1. TiZnDy6O12 (space group Cm): DFT-r2SCAN ρ 7.99 g/cm3, E_hull (compound itself excluded from the hull) 26 meV per atom
2. MoLa2SrO6 (space group P21/c): r2SCAN+U ρ 6.19 g/cm3, E_hull (compound itself excluded from the hull) 63 meV per atom
3. Y2N (space group R-3m): optB86b-vdW ρ 5.16 g/cm3, E_hull (compound itself excluded from the hull) 63 meV per atom, Fermi-level density of states 0.70 per eV per atom
4. AlBe2Ir (space group Fm-3m): DFT-r2SCAN ρ 8.99 g/cm3, cohesive energy 5.01 eV/atom, Fermi-level density of states 0.33 per eV per atom
5. CrNdOSe2 (space group C2/m): DFT-r2SCAN ρ 6.62 g/cm3, E_hull (compound itself excluded from the hull) -22 meV per atom
6. Ni3Sn (space group P63/mmc): OFR2 ρ 9.83 g/cm3, Fermi-level density of states 0.53 per eV per atom
7. ordered PbHf0.75Ti0.25O3 (space group Cm): DFT-r2SCAN ρ 9.52 g/cm3, cohesive energy 6.16 eV/atom
8. IrTe5 (space group P-3m1): vdW-DF-cx ρ 8.34 g/cm3, E_hull (compound itself excluded from the hull) 83 meV per atom, Fermi-level density of states 0.41 per eV per atom
9. AlB2-type MgB2: DFT-r2SCAN ρ 2.66 g/cm3, E_hull (compound itself excluded from the hull) -29 meV per atom, cohesive energy 4.88 eV/atom, Fermi-level density of states 0.22 per eV per atom [lab value: density 2.62 g/cm³ (X-ray density), cohesive energy 323.3 kcal/mol (derived from the formation enthalpy)]
10. CuAsTe (space group Pnma): DFT-r2SCAN ρ 5.96 g/cm3, E_hull (compound itself excluded from the hull) -5 meV per atom, cohesive energy 3.08 eV/atom, Fermi-level density of states 0.18 per eV per atom
11. ordered Hg0.5Cd0.5SnP2 (space group I-4): r2SCAN+rVV10 ρ 5.56 g/cm3, E_hull (compound itself excluded from the hull) 22 meV per atom, cohesive energy 2.98 eV/atom
12. ScLuTe2 (space group P-3m1): r2SCAN+rVV10 ρ 7.50 g/cm3, E_hull (compound itself excluded from the hull) 4 meV per atom, cohesive energy 4.80 eV/atom, Fermi-level density of states 0.62 per eV per atom
13. LaPtSi2 (space group Cmcm): DFT-r2SCAN ρ 8.23 g/cm3, E_hull (compound itself excluded from the hull) -23 meV per atom, cohesive energy 5.84 eV/atom, Fermi-level density of states 0.33 per eV per atom
14. Ga19P7Se13 (space group Cm): r2SCAN+rVV10 ρ 4.76 g/cm3, E_hull (compound itself excluded from the hull) 25 meV per atom, cohesive energy 3.61 eV/atom
15. Ti4Re3 (space group I4/mmm): DFT-PBEsol ρ 11.84 g/cm3, E_hull (compound itself excluded from the hull) 36 meV per atom, Fermi-level density of states 0.91 per eV per atom
16. NdO (space group Fm-3m): DFT-r2SCAN ρ 8.37 g/cm3, Fermi-level density of states 0.387 per eV per atom